[PBEsol ΔSCF on r2SCAN+rVV10 geometries] non-crystalline Al2O3 carrying 7.2 OH per nm² of surface, surface Al atom (bonded to 4 O, and to N of the adsorbate; 1.7 Å below the adsorbate-free surface's top heavy atom) beside intact adsorbed trimethyl(pyrrolidino)silane, adsorbed at a surface density of 0.90 × 10¹⁴ per cm² (remark: its lab check passed, but had no case like this; one small patch, and a learned potential made the glass; the surface is metastable, as it has a lower form; a bond of the surface opens): E_B(Al 2p3/2) − E_B(substrate Al 2p3/2) = 0.73 eV